{"formula": "ordered Zr3In0.5Al0.5", "sg": "Pm-3, no. 200", "case": "Mo atom occupying a Zr lattice site, 1 of 24 replaced", "xc": "r2SCAN", "density of states within about 0.4 eV of the Fermi level [states/eV per atom]": 1.074}
{"formula": "ordered Hf0.5Zr0.5SeTe", "sg": "P-3m1, no. 164", "xc": "rVV10", "density of states within about 0.4 eV of the Fermi level [states/eV per atom]": 0.239}
{"formula": "calcium tungsten boride (CaW2B6)", "sg": "Immm, no. 71", "case": "C atom occupying a B lattice site (8-fold site), 1 of 18 replaced", "xc": "r2SCAN+SOC", "density of states within about 0.4 eV of the Fermi level [states/eV per atom]": 0.220}
{"formula": "intermetallic MgGa", "sg": "P-6m2, no. 187", "xc": "r2SCAN+rVV10", "density of states within about 0.4 eV of the Fermi level [states/eV per atom]": 0.321}
{"formula": "intermetallic Zr2TiAl3", "sg": "P6_3/mmc, no. 194", "xc": "BEEF-vdW", "density of states within about 0.4 eV of the Fermi level [states/eV per atom]": 0.960}
{"formula": "Ti4O5", "sg": "I4/m", "case": "Cd substituting for Ti, 25% Cd", "xc": "AM05", "density of states within about 0.4 eV of the Fermi level [states/eV per atom]": 0.440}
{"formula": "intermetallic Mg8LaAg4", "sg": "I4/mmm, no. 139", "case": "Pb atom occupying an Ag lattice site, with 6.25% lead", "xc": "PBEsol", "density of states within about 0.4 eV of the Fermi level [states/eV per atom]": 0.505}
{"formula": "zirconium nitride (Zr4N3)", "sg": "I4/mmm, no. 139", "case": "neutral C interstitial defect, 35-site supercell", "xc": "r2SCAN", "density of states within about 0.4 eV of the Fermi level [states/eV per atom]": 0.394}
{"formula": "intermetallic MgZr2Al", "sg": "I4/mmm, no. 139", "case": "neutral H interstitial defect, 32-site supercell", "xc": "r2SCAN", "density of states within about 0.4 eV of the Fermi level [states/eV per atom]": 0.778}
{"formula": "1T-VS2", "case": "In atom occupying a vanadium lattice site, 1 of 9 replaced", "xc": "r2SCAN", "density of states within about 0.4 eV of the Fermi level [states/eV per atom]": 0.450, "spin polarisation near the Fermi level [%]": 75.93, "net spin moment of the cell [μB]": 7.028, "largest spin moment on one atom [μB]": 1.296}
{"formula": "intermetallic Mg3Y2", "sg": "P4/mmm, no. 123", "xc": "OFR2", "density of states within about 0.4 eV of the Fermi level [states/eV per atom]": 0.836}
{"formula": "cobalt platinum germanide (CoPtGe2)", "sg": "P2_1/m, no. 11", "case": "Fe atom occupying a Co lattice site, 1 of 8 replaced", "xc": "vdW-DF2", "density of states within about 0.4 eV of the Fermi level [states/eV per atom]": 0.371}
{"formula": "niobium silicide (Nb5Si3)", "sg": "Fmmm, no. 69", "case": "Ti atom occupying a Nb lattice site (11-fold site), 1 of 20 replaced", "xc": "optB88-vdW", "density of states within about 0.4 eV of the Fermi level [states/eV per atom]": 0.411}
{"formula": "intermetallic Hf2ZrAl", "sg": "P4/mmm, no. 123", "case": "neutral missing Zr atom, 32-site supercell", "xc": "r2SCAN", "density of states within about 0.4 eV of the Fermi level [states/eV per atom]": 0.810}
{"formula": "intermetallic Ti5Rh3", "sg": "Im-3m, no. 229", "case": "Cu atom occupying a Rh lattice site, 1 of 12 replaced", "xc": "optB88-vdW", "density of states within about 0.4 eV of the Fermi level [states/eV per atom]": 1.103}
{"formula": "ordered YCu2Ga0.5Al1.5", "sg": "P-4m2, no. 115", "xc": "BEEF-vdW", "density of states within about 0.4 eV of the Fermi level [states/eV per atom]": 0.499}
{"formula": "intermetallic MgMnPt2", "sg": "P4/mmm, no. 123", "case": "Fe atom occupying a Mn lattice site, 1 of 8 replaced", "xc": "r2SCAN", "remark": "not the ground state", "density of states within about 0.4 eV of the Fermi level [states/eV per atom]": 0.261, "spin polarisation near the Fermi level [%]": -28.32, "net spin moment of the cell [μB]": 36.03, "largest spin moment on one atom [μB]": 4.099}
{"formula": "intermetallic Ti8In", "sg": "I4/mmm, no. 139", "xc": "WC", "density of states within about 0.4 eV of the Fermi level [states/eV per atom]": 1.300}
{"formula": "Au3In4Sb2", "sg": "P3m1", "xc": "LDA", "remark": "doubtful", "density of states within about 0.4 eV of the Fermi level [states/eV per atom]": 0.352}
{"formula": "intermetallic Au8In", "sg": "C2/m, no. 12", "xc": "GAM", "density of states within about 0.4 eV of the Fermi level [states/eV per atom]": 0.269}
{"formula": "intermetallic Zr6FeBi2", "sg": "P31m, no. 157", "case": "neutral missing Zr atom (14-fold site), 27-site supercell", "xc": "HSE06", "density of states within about 0.4 eV of the Fermi level [states/eV per atom]": 0.612}
{"formula": "Ta2Nb4As3P3", "sg": "Cm, no. 8", "case": "Mo atom occupying a Nb lattice site (site 1 of 4), 1 of 12 replaced", "xc": "r2SCAN", "density of states within about 0.4 eV of the Fermi level [states/eV per atom]": 0.251}
{"formula": "ruthenium nitride (RuN2)", "sg": "Pnnm, no. 58", "case": "Br atom occupying a N lattice site, 1 of 16 replaced", "xc": "r2SCAN", "density of states within about 0.4 eV of the Fermi level [states/eV per atom]": 0.402}
{"formula": "intermetallic ScCo2In", "sg": "P4/mmm, no. 123", "case": "neutral missing Co atom, 32-site supercell", "xc": "PBEsol", "density of states within about 0.4 eV of the Fermi level [states/eV per atom]": 0.567}